DFT results

AgSbSSe [R3m, no. 160] by GGA-PBE -> hole conductivity effective mass (directional harmonic mean) 0.177 m_0
Li₂As₃ [C2/m, no. 12] by LDA -> hole conductivity effective mass (directional harmonic mean) 0.481 m_0
ordered Mg₀.₂₅Zn₀.₇₅O [P3m1, no. 156], +3% biaxial (0001) strain at constant perpendicular cell length by r²SCAN -> hole conductivity effective mass (directional harmonic mean) 0.925 m_0
Mg₃H₄O₅ [P-3m1, no. 164], +2.4% strain along the [1-100] axis, no transverse cell relaxation by PBE+D3(BJ) -> hole conductivity effective mass (directional harmonic mean) 1.242 m_0, strain energy per atom 2.320 meV atom⁻¹, σ (uniaxial, tension positive) 4.282 GPa
LiNbO₃ [C2/m, no. 12], +0.8% strain applied along the [010] axis by GGA-PBEsol -> hole conductivity effective mass (directional harmonic mean) 1.485 m_0, strain energy per atom 0.321 meV atom⁻¹, σ (uniaxial, tension positive) 1.230 GPa
AgTlTeO3 [Iba2], +1.12% shear strain between [100] and [010] by rev-vdW-DF2 -> hole conductivity effective mass (directional harmonic mean) 4.446 m_0, strain energy per atom 0.049 meV atom⁻¹, shear stress τ 0.084 GPa
HgZn2S3 [P63mc] by PBE+D3 -> hole conductivity effective mass (directional harmonic mean) 0.384 m_0
Zr6TiGeO16 [C2] by revTPSS -> hole conductivity effective mass (directional harmonic mean) 1.858 m_0
InAlO3 [I4/mcm] by GGA-PBE (remark: doubtful) -> hole conductivity effective mass (directional harmonic mean) 2.349 m_0
ordered Ge₀.₂₅Si₀.₇₅O₂ [C2, no. 5], -0.8% strain applied along the [010] axis by r²SCAN -> hole conductivity effective mass (directional harmonic mean) 2.420 m_0, strain energy per atom 0.279 meV atom⁻¹, σ (uniaxial, tension positive) -0.389 GPa
La₃NbO₇ [Cmcm, no. 63] by r²SCAN -> hole conductivity effective mass (directional harmonic mean) 2.115 m_0
ferroelectric orthorhombic ZrO₂, -1.6% strain applied along the [001] axis by GGA-PBE -> hole conductivity effective mass (directional harmonic mean) 1.917 m_0, strain energy per atom 3.025 meV atom⁻¹, σ (uniaxial, tension positive) -4.920 GPa